Simulation summary

[HISS+SOC] tetragonal YInSc₂Te₂ (No. 99), biaxial ε∥ = -0.8%, (001) plane: density of states within about 0.2 eV of the Fermi energy = 0.631 states/eV per atom, elastic strain energy = 0.965 meV per atom, average of the two in-plane principal stresses (tension taken as positive) = -0.703 GPa
[optB88-vdW] beta-W-type Nb₃In, under an applied pressure of 3 GPa: density of states within about 0.2 eV of the Fermi energy = 1.555 states/eV per atom
[r²SCAN+D3(BJ)] tetragonal Pd₄S (No. 114), +2% uniaxial strain parallel to [110]: density of states within about 0.2 eV of the Fermi energy = 0.496 states/eV per atom, elastic strain energy = 2.269 meV per atom, uniaxial tensile stress (negative in compression) = 2.497 GPa
[r²SCAN+SOC] trigonal Ta₆CN₂ (No. 162): density of states within about 0.2 eV of the Fermi energy = 0.307 states/eV per atom
[vdW-DF3-opt1] tetragonal Ca₂PtGaN (No. 123): density of states within about 0.2 eV of the Fermi energy = 0.671 states/eV per atom
[HSE] cubic Mn₃CdN (No. 221) (remark: not the ground state): density of states within about 0.2 eV of the Fermi energy = 0.206 states/eV per atom, spin polarization near EF = 68.47 %, G_Hill = 61.35 GPa, VRH Young's modulus = 151.9 GPa, elastic stiffness constant C11 = 159.5 GPa, elastic stiffness constant C12 = 65.34 GPa
[r²SCAN] monoclinic InGa₂BSb₄ (No. 6), biaxial ε∥ = +1%, (001) plane (remark: doubtful: the average over energy may be far from the value at the Fermi level itself, and can even change the other way): density of states within about 0.2 eV of the Fermi energy = 0.044 states/eV per atom
[LDA+U+SOC] rhombohedral SrAg₄Sb₂ (No. 166): density of states within about 0.2 eV of the Fermi energy = 0.178 states/eV per atom
[r²SCAN] orthorhombic Cr₅Te (No. 65), under an applied pressure of 8 GPa: density of states within about 0.2 eV of the Fermi energy = 0.641 states/eV per atom
[r²SCAN] orthorhombic Si₄C₃Ge (No. 25), under an applied pressure of 12 GPa: density of states within about 0.2 eV of the Fermi energy = 0.090 states/eV per atom
[r²SCAN] orthorhombic NbMoPtAl₅ (No. 25): density of states within about 0.2 eV of the Fermi energy = 0.404 states/eV per atom
[MS-B86bl] Mg3Sr (Fm-3m) (remark: doubtful: the k-mesh, or the interpolation on it, may be too coarse): density of states within about 0.2 eV of the Fermi energy = 0.636 states/eV per atom, average band velocity magnitude at EF = 5.659 10⁵ m/s
[HSE] tetragonal MgNi₂Si₂ (No. 139): density of states within about 0.2 eV of the Fermi energy = 0.392 states/eV per atom
[WC] Ba2ZnAu (P3m1): density of states within about 0.2 eV of the Fermi energy = 0.936 states/eV per atom
[TM] tetragonal Fe₃Cu (No. 139): density of states within about 0.2 eV of the Fermi energy = 0.801 states/eV per atom, average band velocity magnitude at EF = 3.264 10⁵ m/s, spin polarization near EF = -56.69 %, largest atomic spin magnetic moment = 2.641 μ_B
[vdW-DF-cx] PdIn2 (I4/mcm), -0.8% biaxial strain in the (100) plane: density of states within about 0.2 eV of the Fermi energy = 0.380 states/eV per atom
[TM] rhombohedral MoPd₄ (No. 166), biaxial ε∥ = +1.5%, (0001) plane: density of states within about 0.2 eV of the Fermi energy = 1.329 states/eV per atom, elastic strain energy = 8.542 meV per atom, average of the two in-plane principal stresses (tension taken as positive) = 6.021 GPa
[WC] rhombohedral Y₂SbSe (No. 166), in the unit cell of Sc₂SbSe: density of states within about 0.2 eV of the Fermi energy = 0.344 states/eV per atom, average band velocity magnitude at EF = 6.810 10⁵ m/s
[GGA-PBEsol] Ta5V (Cmmm), +2.25% biaxial strain in the (010) plane, other dimensions held: density of states within about 0.2 eV of the Fermi energy = 1.510 states/eV per atom, elastic strain energy = 23.23 meV per atom, average of the two in-plane principal stresses (tension taken as positive) = 9.146 GPa
[GGA-PBEsol] orthorhombic TaPd₅ (No. 65), +2.4% biaxial strain in (010), no Poisson relaxation: density of states within about 0.2 eV of the Fermi energy = 0.538 states/eV per atom, elastic strain energy = 23.29 meV per atom, average of the two in-plane principal stresses (tension taken as positive) = 9.835 GPa
[LDA] tetragonal Pb₄CoCuAg₂N₂ (No. 139): density of states within about 0.2 eV of the Fermi energy = 0.472 states/eV per atom
[HSE] La2PdSi3 (Pmm2), +3% biaxial strain in the (001) plane, other dimensions held: density of states within about 0.2 eV of the Fermi energy = 0.281 states/eV per atom, elastic strain energy = 23.33 meV per atom, average of the two in-plane principal stresses (tension taken as positive) = 5.412 GPa
[mBEEF] LaHfP2 (R-3m), on the lattice of SrHfP2: density of states within about 0.2 eV of the Fermi energy = 0.382 states/eV per atom, average band velocity magnitude at EF = 6.314 10⁵ m/s
[GAM] tetragonal InGaBi₂ (No. 122): density of states within about 0.2 eV of the Fermi energy = 0.135 states/eV per atom
[LAK] rhombohedral InGa₄P₂Sb₃ (No. 160): density of states within about 0.2 eV of the Fermi energy = 0.023 states/eV per atom
[sX-LDA] tetragonal WAs (No. 129): density of states within about 0.2 eV of the Fermi energy = 0.398 states/eV per atom, average band velocity magnitude at EF = 7.595 10⁵ m/s
[GGA-PBEsol] Al2Rh (Pmmm), on the lattice of Al2Cu: density of states within about 0.2 eV of the Fermi energy = 0.349 states/eV per atom, polarization-averaged intraband plasma energy = 6.018 eV, bulk resistivity × MFP, directional mean = 10.74 10⁻¹⁶ Ω m²
[HSE] monoclinic RuNiSi₂ (No. 8): density of states within about 0.2 eV of the Fermi energy = 0.203 states/eV per atom, average band velocity magnitude at EF = 4.003 10⁵ m/s
[HISS] tetragonal TiAgAl₆ (No. 123): density of states within about 0.2 eV of the Fermi energy = 0.441 states/eV per atom
[SCAN+rVV10] hexagonal Ti₆InGa (No. 187), in the unit cell of Ti₆InBi: density of states within about 0.2 eV of the Fermi energy = 0.901 states/eV per atom
[SCAN+rVV10] Si7C (Amm2), +1.12% shear strain between [100] and [001]: density of states within about 0.2 eV of the Fermi energy = 0.059 states/eV per atom, elastic strain energy = 0.598 meV per atom, shear component of the stress tensor = 0.987 GPa
[GGA-PBEsol] rhombohedral Ti₂HfMo₂ (No. 166), in the unit cell of Ti₂TaMo₂: density of states within about 0.2 eV of the Fermi energy = 1.237 states/eV per atom, polarization-averaged intraband plasma energy = 4.487 eV, unscreened plasma energy in the basal plane = 3.869 eV, intraband plasma frequency ωp (E ∥ c) = 5.518 eV, bulk resistivity × MFP, directional mean = 8.427 10⁻¹⁶ Ω m², ρ0λ within the basal plane = 10.51 10⁻¹⁶ Ω m²